Simulation summary

PBEsol run on a 6-atom Nb cluster on Ag(111), lowest form found, unreacted with the surface (remark: the same calculation in r2SCAN+rVV10 missed its lab check; the program warned about an electronic state) finished: binding energy per atom against free atoms (positive if bound) = 5.82 eV
HSE06 on r2SCAN geometries run on BN in F-43m, B on N's site at the perfect screw dislocation, Burgers vector 1/2⟨110⟩, line along ⟨110⟩, lowest core structure found, one defect per 10.2 Å of line (remark: not checked against measurements) finished: transition level above the bulk valence band (0/-1, in the bulk) = 2.52 eV, transition level above the bulk valence band (-1/-2, in the bulk) = 3.87 eV
r2SCAN+rVV10 run on (2×1)-reconstructed Si(100) surface with each dimer atom capped by a single F, etch step (*Si)2SiF2 + Cl2(g) → (*Si)SiClF2 + *SiCl (Cl2 breaking the Si-Si back bond; once the site has reacted with 1 F2), A_cell = 1.18 nm² finished: zero-point correction to the activation barrier (from the adsorbed state) = -0.01 eV, zero-point correction to the transition-state energy (relative to the separated reactants) = 0.00 eV, zero-point correction to the adsorption energy before reaction = 0.01 eV
r2SCAN on HSE06 geometries run on wurtzite AlN, O at the N position complexed with Ca at the Al position, spin-1/2 center with charge +1 and roughly C1 symmetry finished: net spin on all the Al atoms = 0.00 electrons, net spin on all the Ca atoms = 0.05 electrons, net spin on all the N atoms = 0.95 electrons, net spin on all the O atoms = 0.00 electrons
DD-r2SCAN run on HfZrO4 in Pc, Ta on Hf's site next to interstitial H, net spin 0 μB at charge +2 and 1 μB at charge +1 (remark: one charge is never the lowest (negative U); the pair isn't bound at some charges; the host also self-traps holes; such values missed their lab check) finished: emission width at 0 K (hole capture at charge +1) = 0.56 eV
RPBE on rescaled rev-vdW-DF2 geometries run on interstitial H atom in the subsurface layers of the Co/Si-terminated CoSi₂(110) slab, weakest-bound H at 9.9 atoms/nm² (8/cell), most stable site at 2.15–4.3 Å depth, others still adsorbed (remark: the same calculation in rev-vdW-DF2 missed its lab check on pure metals; reference state: metastable, as a structure with another adatom moved lies lower) finished: energy relative to H on the surface = 1.24 eV
PBEsol on HSE06 geometries run on 4H-SiC, Sc at the Si position complexed with Mg at the Si position, 4H polytype, charge 0, spin 3/2, on the hexagonal site of Si and the quasi-cubic site of Si, about Cs symmetry, nucleus: C with 3 Si at 1.85 to 1.86 Å and 1 Mg at 2.11 Å, 3.29 Å from the atom with the most spin, mean of 2 alike (remark: the ground state is unsure) finished: isotropic ¹³C hyperfine coupling a = 6.96 MHz, axial ¹³C hyperfine coupling b (A∥ = a + 2b) = 9.35 MHz, net spin on the atom (in its Voronoi cell) = 0.318 electrons
r2SCAN on HSE06 geometries run on alpha-quartz SiO₂ in P3₂21, Ge at the Si position complexed with Ga at the Si position, charge +1, spin 1, about C1 symmetry, nucleus: Si with 4 O at 1.58 to 1.70 Å, 3.57 Å from the atom with the most spin (remark: the isotropic part lacks core polarization) finished: isotropic ²⁹Si hyperfine coupling a = 14.6 MHz, axial ²⁹Si hyperfine coupling b (A∥ = a + 2b) = 0.27 MHz
rev-vdW-DF2 run on solid C6H18Cl2NSbSi2 (SMILES C[Si](C)(C)[N]([Sb]([Cl])[Cl])[Si](C)(C)C), molecular crystal, space group P-1, Z = 4 in the primitive cell (remark: this method missed its lab check on differences between like compounds; this functional's sublimation energies depend on the pseudopotentials) finished: static sublimation energy (no vibrations) = 105.7 kJ/mol, sublimation enthalpy at 298 K (estimated as the static energy minus 2RT) = 100.7 kJ/mol, energy to separate the crystal into unrelaxed molecules = 120.3 kJ/mol, energy change of a free molecule on relaxing from its shape in the crystal = -14.6 kJ/mol
r2SCAN+rVV10 run on NiF₂ bulk phase in P42/mnm, etch reaction NiF2(s) + NH3(g) → NiF2(NH3)(g) finished: overall reaction energy per atom removed = 2.23 eV
HSE06 run on O vacancy near the interface of Hf₀.₅Zr₀.₅O₂/SiO₂ on Si(001), 0.1 Å into the amorphous SiO2 from interface 2, the first interface of SiO2 with Hf0.5Zr0.5O2 (remark: one site in one model; this method missed its lab check) finished: transition level above valence band of Si (+2/+1) = 0.99 eV, transition level above valence band of Si (+1/0) = 1.02 eV
rev-vdW-DF2 run on CH₃OH/HfSi(210) adsorption system (Si-terminated surface, crystal axes chosen so that b < c < a) (remark: this method missed its lab check on binding energies) finished: harmonic free energy of adsorption at 10 Pa (200 °C) = 0.03 eV, harmonic free energy of adsorption at 10 Pa (300 °C) = 0.27 eV, harmonic free energy of adsorption at 10 Pa (400 °C) = 0.50 eV